SnSi3S4Te4 (P1, no. 1) by HSE06+D3(BJ) → average volume per atom 28.0 A^3/atom
Sc4Te3 (R-3m, no. 166) by r2SCAN+rVV10 → average volume per atom 25.7 A^3/atom